cubic Y2O3 (Ia-3), Ca on Y's site next to Zr on Y's site, charge +1, spin 1/2, on the Y site with 6 O at a mean 2.28 Å and the Y site with 6 O at a mean 2.28 Å, about C1 symmetry, nucleus: O with 4 Y at 2.26 to 2.35 Å, 2.83 Å from the atom with the most spin by r2SCAN on HSE06 geometries → ¹⁷O NQCC -1.90 MHz, spin-up minus spin-down electron count in the atom's Voronoi cell 0.091 electrons
bixbyite Sc₂O₃, substitutional rhenium on the scandium site, 8a site, CN = 6 (O), d_avg = 2.12 Å by DD-RSH-CAM → dNN(Re–O) at q = +4 1.86 Å, displacement of Re from the lattice site in charge state +4 0.00 Å, dNN(Re–O) at q = +3 1.91 Å, displacement of Re from the lattice site in charge state +3 0.00 Å, dNN(Re–O) at q = +2 1.94 Å, displacement of Re from the lattice site in charge state +2 0.00 Å
a-InGaZnO₄ terminated by OH at an areal density of 6.9 nm⁻², band of the bend of OH bonded to two Ga (one mode per cell) at the reacting site after the step O-GaMe2* + H2O → O-GaMe(OH)* + CH4 (earlier: GaMe3 binds at O-H and loses Me as CH4), 1.2 nm² supercell by rev-vdW-DF2 (remark: such values missed their lab check in r2SCAN+rVV10; one small patch, and a learned potential made the glass; the product may have lower forms) → harmonic vibrational frequency 899 cm⁻¹
3C-SiC (F-43m), V on C's site, charge +1, 2 unpaired electrons, V relaxed off the site, like an interstitial beside a vacancy, no free-carrier scattering, 1e20 defects/cm³ by HSE06 (partly with r2SCAN force constants) + T-matrix and Boltzmann transport (remark: the same calculation in r2SCAN missed its lab check on dopants that give free carriers; the defect's scattering is probably a little low; leaves out scattering by the defect's spin or reorientation; may not be converged in the phonon mesh) → kL (T = 300 K, boundary scattering length 20 nm) 25.8 W m-1 K-1, kL (T = 300 K, boundary scattering length 100 nm) 47.6 W m-1 K-1, kL (T = 300 K, boundary scattering length 1000 nm) 68.5 W m-1 K-1
β-Si₃N₄(0001) with surface group densities of 6.0 nm⁻² for NH₂ and 6.0 nm⁻² for NH, etch step (*N)SiF3 + COF2(g) → *N(COF) + SiF4(g) (COF2 breaking the last Si-N back bond; once the site has reacted with 2 HF; the site also has a dative bond), 1.50 nm² supercell by r2SCAN+rVV10 (remark: not checked against measurements; the reference surface relaxed to a lower form) → E_ads = E(surface + reactant) − E(surface) − E(reactant) -0.46 eV, energy of the separated products relative to the separated reactants for the best site found -1.16 eV
amorphous SiO_x network with stoichiometry x = 1.5 (represented by Si₄₄O₆₆), reaction Si-O + NH3 → Si-NH2 + H-O of one molecule with one Si-O bond, site selected for a low-lying product state, Si–O distance 1.63 Å, first shell of 4 O for the attacked Si and 2 Si for the leaving O, Si–O–Si = 153° by rev-vdW-DF2 on r2SCAN+rVV10 geometries (remark: not checked against measurements; the glass is a bond-switching model) → initial-state energy (molecule next to the bond) referenced to the free gas and the bare glass -0.30 eV
cubic CuI (F4̄3m, No. 216), [111] tensile deformation with full transverse and shear relaxation by RPBE → true stress at 1% tensile strain 0.47 GPa, true stress at 2.5% tensile strain 1.19 GPa, true stress at 5% tensile strain 2.31 GPa, true stress at 6.2% tensile strain 2.80 GPa, true stress at 7.5% tensile strain 3.20 GPa, true stress at 8.1% tensile strain 3.27 GPa
CH₃NH* → CH₃N* + H* on the Al-terminated Ni₂Al₃(101̄1) surface by harmonic transition-state theory on rev-vdW-DF2 (remark: this method missed its lab check on barriers) → log₁₀ of the forward rate constant kf (s⁻¹) at 200 °C -0.4, log₁₀ of the forward rate constant kf (s⁻¹) at 300 °C 2.1, log₁₀ of the forward rate constant kf (s⁻¹) at 400 °C 3.8, common logarithm of the rate constant of the back reaction in s⁻¹ per site, at 300 °C and unit coverages 0.2
gas-phase protolysis Ru(acac)2(CO)2 + N2H4 → Ru(NH2NH)(acac)(CO)2 + Hacac, Hacac: acetylacetone (enol), acac: acetylacetonate by PW6B95-D3(BJ)//ωB97X-D3(BJ) (remark: the same calculation in ωB97M-V missed its lab check on transition metals' reaction enthalpies) → enthalpy change of the reaction at 298 K 62.0 kJ/mol
hydroxylated MgO(111), with 13.1 bridging OH per nm², band of the antisymmetric N-C stretch of CH3 bonded to N (3 modes per cell) at the reacting site after the step O-H* + Hf(NMe2)4 → O-Hf(NMe2)3* + HNMe2, 0.9 nm² cell by r2SCAN+rVV10 (remark: such values missed their lab check in r2SCAN+rVV10; the product may have lower forms) → harmonic wavenumber of the lowest mode in the band 1156 cm⁻¹, harmonic wavenumber of the highest mode in the band 1169 cm⁻¹, harmonic frequency (E ⊥ surface) 1157 cm⁻¹, harmonic frequency ω as probed by a surface-parallel IR field 1164 cm⁻¹
amorphous In-Ga-Zn oxide (In:Ga:Zn = 3:1:1), O atom (bonded to 3 In at 2.07 to 2.08 Å), defect-free, quenched sample 7 by HSE06 on r2SCAN geometries (remark: such values missed their lab check; a learned potential made the glass) → electric quadrupole coupling constant C_Q of the O-17 nucleus 5.95 MHz
the reaction Al(C2H5)3F* + ZrF3* → Al(C2H5)2F* + Zr(C2H5)F3* on Al-terminated D023-ZrAl3(110) by harmonic transition-state theory on r2SCAN+rVV10//rev-vdW-DF2 (remark: the same calculation in rev-vdW-DF2 missed its lab check on barriers; the path's real top is probably higher; only an estimate, as no saddle converged) → log10 of the forward rate constant in site⁻¹ s⁻¹ at 200 °C and unit coverages 11.4, log10 of the forward rate constant in site⁻¹ s⁻¹ at 300 °C and unit coverages 11.6, log10 of the forward rate constant in site⁻¹ s⁻¹ at 400 °C and unit coverages 11.8, common logarithm of the rate constant of the back reaction in s⁻¹ per site, at 300 °C and unit coverages 3.3
Si-O scission by H₃PO₄(aq) in Si(OH)₃-OHf(OH)₃ (Hf silicate cluster), explicit solvation by 3 further H2O, 1 mol dm⁻³ etchant, by an associative mechanism by r2SCAN-D4/SMD//B3LYP-D4 (remark: this method missed its lab check; the metal has fewer neighbors than in many solids, so may react far more easily than its film; the metal may hold too few waters; forms with a further bridge, which can be much lower, were left out) → free energy of activation ΔG_act (25 °C, max. rise from reactants or any prior minimum) 78.6 kJ/mol, log10 of the pseudo-first-order Eyring rate constant per bond in s⁻¹ at 25 °C and 1 mol/L etchant -1.0
cubic C (Fd3̄m, No. 227), Li on an interstitial site at the Shockley partial with a 30° angle between Burgers vector and dislocation line, Burgers vector 1/6⟨112⟩, line along ⟨110⟩, glide plane (111), core structure: glide set, with its core atoms paired along the line, one defect per 10.1 Å of line by HSE06 on r2SCAN geometries (remark: the same calculation in r2SCAN missed its lab check in Si) → defect–dislocation binding energy for q = +1, positive for attraction 2.78 eV
single-silanol-terminated (101) surface of α-cristobalite SiO₂ with a hydroxyl density of 4.9 nm⁻², etch step (*O)2(*S)SiF + H(g) → (*O)2SiHF + *S• (H• breaking the Si-S back bond, from the Si side; S in place of one of the site's O neighbours), 1.63 nm² supercell by transition-state theory on rev-vdW-DF2//r2SCAN+rVV10 (remark: r2SCAN+rVV10 missed its lab check on barriers; a lower path may exist; semilocal DFT tends to lower or remove radicals' barriers) → log10 of the reaction rate per free site in s⁻¹ from the gas phase at 1 Torr and 25 °C 0.1, log10 of the reaction rate per free site in s⁻¹ from the gas phase at 1 Torr and 250 °C 2.1, log10 of the reaction rate per free site in s⁻¹ from the gas phase at 1 Torr and 600 °C 3.1
reaction W((CH3)3CN)2(N(CH3)2)2* → W((CH3)3CN)2(N(CH3)2)* + N(CH3)2* on Si-terminated tetragonal WSi2(112) by harmonic transition-state theory on optB88-vdW//rev-vdW-DF2 (remark: the same calculation in rev-vdW-DF2 missed its lab check on barriers; the saddle has no imaginary mode on a rigid slab; the surface itself rearranges; the barrier may be too low, as DFT didn't follow the whole path) → log₁₀ of the forward rate constant kf (s⁻¹) at 200 °C 10.4, log₁₀ of the forward rate constant kf (s⁻¹) at 300 °C 10.9, log₁₀ of the forward rate constant kf (s⁻¹) at 400 °C 11.3, common logarithm of the rate constant of the back reaction in s⁻¹ per site, at 300 °C and unit coverages 0.2